First-principles data

Calculations on the reaction H(surface) + 1/2 Br2(g) → Br(surface) + 1/2 H2(g) on H-terminated 4H-SiC(000-1) (one H per top C) with 3.1 H per nm² replaced by Br (simulation cell with a 0.98 nm² cross-section parallel to the surface) with RPBE//r²SCAN+rVV10 (remark: r2SCAN+rVV10 missed its lab check on metals; on the hexagonally stacked one of this polytype's two terraces) yield a mean energy change of the reaction on going from zero to this coverage of 0.38 eV.
Calculations on the reaction 1/2 F2(g) → F(surface) on initially clean Pd(111) after adsorption of 7.6 F atoms per nm² (simulation cell with a 0.79 nm² cross-section parallel to the surface) with RPBE//r²SCAN+rVV10 (remark: r2SCAN+rVV10 missed its lab check; a rebuilt layer, which a real surface needn't reach; its electronic state is in doubt; r2SCAN+rVV10's magnetism here may be an artefact) yield a mean energy change of the reaction on going from zero to this coverage of -1.75 eV and a mean reaction energy between 5.1 nm⁻² and this coverage of -1.76 eV.
Calculations on the reaction H(g) → H(surface) on GaAs(110) slab, initially bare, with H surface coverage of 5.9 atoms per square nanometre (simulation cell with a 1.35 nm² cross-section parallel to the surface) with rev-vdW-DF2//r²SCAN+rVV10 (remark: r2SCAN+rVV10 missed its lab check on metals) yield a mean energy change of the reaction on going from zero to this coverage of -2.48 eV.
With RPBE//r²SCAN+rVV10, we obtain for the reaction OH(surface) + 1/2 F2(g) → F(surface) + 1/2 O2(g) + 1/2 H2(g) on GaN(10-10) with OH singly capping each uppermost Ga and H singly capping each uppermost N, 2.0 OH per nm² of which are substituted by F (simulation cell with a 0.99 nm² cross-section parallel to the surface) (remark: not checked against measurements) a mean energy change of the reaction on going from zero to this coverage of -0.66 eV.
With rev-vdW-DF2//r²SCAN+rVV10, we obtain for the reaction 1/2 Br2(g) → Br(surface) on initially bare Si-Co-Si-trilayer-terminated CoSi₂(111) after adsorption of 8.2 Br per nm² (simulation cell with a 1.10 nm² cross-section parallel to the surface) (remark: not checked against measurements) a mean energy change of the reaction on going from zero to this coverage of -1.68 eV and a mean reaction energy between 3.6 nm⁻² and this coverage of -1.73 eV.
With r²SCAN+rVV10, we obtain for the reaction HF(g) → HF(surface, split or whole) on rearranged bare (0001)-oriented beta-Si₃N₄ surface that has adsorbed 0.7 × 10¹⁴ HF molecules/cm² (simulation cell with a 1.50 nm² cross-section parallel to the surface) (remark: not checked against measurements; its edge-sharing tetrahedra may be unusually reactive) a mean energy change of the reaction on going from zero to this coverage of -4.32 eV.
With rev-vdW-DF2//r²SCAN+rVV10, we obtain for the reaction HI(g) → I(surface) + 1/2 H2(g) on initially clean Rh(100) after adsorption of 3.5 I atoms per nm² (simulation cell with a 1.15 nm² cross-section parallel to the surface) (remark: r2SCAN+rVV10 missed its lab check; r2SCAN+rVV10's magnetism here may be an artefact) a mean energy change of the reaction on going from zero to this coverage of -2.64 eV.
With HSE06//r²SCAN+rVV10, we obtain for the reaction I(g) → I(surface) on I adsorbed on clean Si(100)-p(2×2) with tilted dimers, 6.8 atoms/nm² (simulation cell with a 1.18 nm² cross-section parallel to the surface) (remark: r2SCAN+rVV10 missed its lab check on metals) a mean energy change of the reaction on going from zero to this coverage of -2.70 eV.
Calculations on the reaction HI(g) → I(surface) + 1/2 H2(g) on I adsorbed on clean Ge(100)-p(2×2) with tilted dimers, 9.4 atoms/nm² (simulation cell with a 1.28 nm² cross-section parallel to the surface) with HSE06//r²SCAN+rVV10 (remark: r2SCAN+rVV10 missed its lab check on metals; a rebuilt layer, which a real surface needn't reach) yield a mean energy change of the reaction on going from zero to this coverage of -0.81 eV.
With rev-vdW-DF2//r²SCAN+rVV10, we obtain for the reaction O(surface) + 1/2 S2(g) → S(surface) + 1/2 O2(g) on initially bare rutile SnO2(110), after replacing 3.1 O per nm² by S (simulation cell with a 1.29 nm² cross-section parallel to the surface) (remark: not checked against measurements; sensitive to the slab's thickness) a mean energy change of the reaction on going from zero to this coverage of 1.07 eV.
With rev-vdW-DF2//r²SCAN+rVV10, we obtain for the reaction OH(surface) + HBr(g) → Br(surface) + H2O(g) on hydroxylated tetragonal SrTiO₃(001) (SrO termination, reconstructed) with Sr-Sr bridging OH and lattice OH, after replacing 5.0 OH per nm² with Br (simulation cell with a 1.21 nm² cross-section parallel to the surface) (remark: not checked against measurements; a rebuilt layer, which a real surface needn't reach) a mean energy change of the reaction on going from zero to this coverage of -0.78 eV and a mean reaction energy between 3.3 nm⁻² and this coverage of -0.43 eV.
With RPBE//r²SCAN+rVV10, we obtain for the reaction H2O(g) → O(surface) + H2(g) on initially clean Nb(110) after adsorption of 4.3 O atoms per nm² (simulation cell with a 0.92 nm² cross-section parallel to the surface) (remark: r2SCAN+rVV10 missed its lab check) a mean energy change of the reaction on going from zero to this coverage of -2.15 eV.
With HSE06//r²SCAN+rVV10, we obtain for the reaction O(surface) + 2 HF(g) → 2 F(surface) + H2O(g) on initially bare (1-102) surface of α-Al₂O₃ after O → 2 F exchange at 1.6 O sites per nm² (simulation cell with a 1.22 nm² cross-section parallel to the surface) (remark: not checked against measurements; a rebuilt layer, which a real surface needn't reach) a mean energy change of the reaction on going from zero to this coverage of -2.00 eV and a mean reaction energy between 0.8 nm⁻² and this coverage of -2.05 eV.
With HSE06//r²SCAN+rVV10, we obtain for the reaction HF(g) → HF(surface, split or whole) on restructured low-cristobalite SiO₂(101) carrying NH₂, after uptake of 4.9 HF nm⁻² (simulation cell with a 1.63 nm² cross-section parallel to the surface) (remark: not checked against measurements; the surface is metastable, as it has a lower form) a mean energy change of the reaction on going from zero to this coverage of -1.08 eV and a mean reaction energy between 3.7 nm⁻² and this coverage of -1.11 eV.